[PBEsol] cubic nickel diphosphide (001) surface, 10.8 Å film: specific surface energy = 1.2 J m⁻²
[r2SCAN] SrPbZrTiO6 (I-4), (100) surface, 11.4 Å film: specific surface energy = 1.1 J m⁻²
[PBE] Cu₃Al₄ (100) surface (C2/m), 8.7 Å film: specific surface energy = 1.0 J m⁻²
[LDA] Ti2Cu (I4/mmm), (100) surface, 7.2 Å film (remark: doubtful: it includes the strain energy of another functional's geometry): specific surface energy = 2.5 J m⁻²
[PBEsol] sodium sulphate-V (010) surface, 9.8 Å film: specific surface energy = 0.4 J m⁻²
[PBEsol] Mg2SnS3 (P-3m1), (10-10) surface, 6.6 Å film: specific surface energy = 0.6 J m⁻²
[r2SCAN] CaF2-type cobalt disilicide (110) surface, 9.4 Å film: specific surface energy = 2.0 J m⁻²
[LDA] NbAs2 (C2/m), (100) surface, 16.4 Å film (remark: doubtful: it includes the strain energy of another functional's geometry): specific surface energy = 1.8 J m⁻²
[PBE] ZrTi₂N₂O (110) surface (I4mm), 8.7 Å film (remark: doubtful: it includes the strain energy of another functional's geometry): specific surface energy = 1.0 J m⁻²
[PBEsol] Pt6STe5 (Cm), (010) surface, 11.7 Å film: specific surface energy = 1.0 J m⁻²
[PET-OMAD-S+D3(BJ) (machine-learned potential)] hexagonal cadmium telluride (10-10) surface, 16.2 Å film: specific surface energy = 0.4 J m⁻²
[PBEsol] sodium chromium disulfide (11-20) surface (P-3m1), 5.3 Å film: specific surface energy = 0.8 J m⁻²
[PBEsol] PdAuSn8 (C222), (010) surface, 17.4 Å film: specific surface energy = 0.5 J m⁻²
[PBE] WMoSi₄ (100) surface (Cmmm), 11.2 Å film (remark: doubtful: it includes the strain energy of another functional's geometry): specific surface energy = 2.2 J m⁻²
[PBE+U+D3(BJ)] CuInF₄ (100) surface (C2/m), 6.9 Å film (remark: doubtful): specific surface energy = 1.0 J m⁻²
[PET-MAD-S 1.6 (machine-learned potential)] FeB-type TiSi (Pnma), (100) surface, 12.9 Å film: specific surface energy = 2.7 J m⁻²
[LDA] hcp Pd (P63/mmc), (10-10) surface, 11.8 Å film (remark: doubtful: it includes the strain energy of another functional's geometry): specific surface energy = 1.9 J m⁻² [experimental value: Pd (fcc, Fm-3m): mean surface energy 2.1 J/m²]
[LDA] Sc₂InAl₂N₅ (100) surface (C2/m), 8.8 Å film (remark: doubtful: it includes the strain energy of another functional's geometry): specific surface energy = 3.0 J m⁻²
[PW91] AlSb (F-43m), (110) surface, 19.8 Å film (remark: doubtful: it includes the strain energy of another functional's geometry): specific surface energy = 0.6 J m⁻²
[PET-OMAD-S (machine-learned potential)] NbW2Si6 (C2/m), (001) surface, 9.0 Å film: specific surface energy = 2.7 J m⁻²
[SevenNet-0 (machine-learned potential)] zinc(II) oxide (10-10) surface, 11.2 Å film: specific surface energy = 0.8 J m⁻²
[RPBE] monoclinic cupric fluoride (001) surface, 9.4 Å film (remark: doubtful: it includes the strain energy of another functional's geometry): specific surface energy = 0.3 J m⁻²
[PBE+D3(BJ)] Al₄AsSb₃ (11-20) surface (R3m), 4.3 Å film (remark: doubtful: it includes the strain energy of another functional's geometry): specific surface energy = 0.6 J m⁻²
[PBEsol] CoWP (010) surface (Pnma), 7.5 Å film (remark: doubtful: it includes the strain energy of another functional's geometry): specific surface energy = 2.9 J m⁻²